BaPdSn2 (Cmcm)
functional: HSE06
enthalpy of formation: -0.79 eV atom⁻¹

BaPbPCl (Pmm2, #25)
functional: r2SCAN+rVV10
enthalpy of formation: -1.21 eV atom⁻¹

NiPt2Cu5 (Pmmm)
functional: PBEsol
enthalpy of formation: -0.07 eV atom⁻¹

Mn4C (Pm-3m, #221)
functional: HSE06
remark: doubtful
enthalpy of formation: 0.23 eV atom⁻¹

Zn4PbTe5 (R-3m, #166)
functional: r²SCAN
enthalpy of formation: -0.27 eV atom⁻¹

Hf6GeSi (Pm-3)
functional: LDA
enthalpy of formation: -0.31 eV atom⁻¹

Hf2ReS3Se3 (Cm, #8)
functional: PBEsol
remark: doubtful: it includes the strain energy of another functional's geometry
enthalpy of formation: -1.02 eV atom⁻¹

Hf2SnSe6 (C2/m, #12)
functional: SOGGA
remark: doubtful: it includes the strain energy of another functional's geometry
enthalpy of formation: -0.95 eV atom⁻¹

PdCo6 (C2/m, #12)
functional: r²SCAN
enthalpy of formation: 0.03 eV atom⁻¹

BaCd3O4 (Cmmm)
functional: vdW-DF2
enthalpy of formation: -1.70 eV atom⁻¹

Hf2Se3 (R-3, #148)
functional: SCAN
remark: doubtful: it includes the strain energy of another functional's geometry
enthalpy of formation: -1.36 eV atom⁻¹

In4AlAsSb4 (R3m, #160)
functional: PET-OMat-S (machine-learned potential)
enthalpy of formation: -0.14 eV atom⁻¹